Simulation summary

Formula; Symmetry; Method; Remark; Hole mass (harmonic mean over directions) [m_e]
KCu2BiCl6; R-3, No. 148; vdW-DF-cx; doubtful; 3.170
KClF2; P63/mmc; mBJ; doubtful; 6.438
NaSrAs; F-43m, No. 216; TM; doubtful; 1.201
ScAs3Se4Te2; Cm; LDA; doubtful: the gap is so narrow that the bands may be inverted; 0.328
In2GaAl3P6; P-4m2; r²SCAN; -; 0.295
K2TlIn3Br6; C2; PBEsol; doubtful; 0.604
Ba2O2Te; C2/m, No. 12; r2SCAN+D3(BJ)-ATM; -; 0.652
BaSI; Immm, No. 71; r²SCAN; doubtful; 3.658